Computed values

zinc-blende AlAs (space group F-43m), interstitial Mg, charge +2
functional: GGA-PBEsol
radial distance R of the 4 nearest As atoms from Mg: 2.53 Å
Mg–As bond-stretching force constant (4 nearest As neighbours): 4.4 eV/Å²
radial distance R of the 6 nearest Al atoms from Mg: 2.96 Å
Mg–Al bond-stretching force constant (6 nearest Al neighbours): 1.9 eV/Å²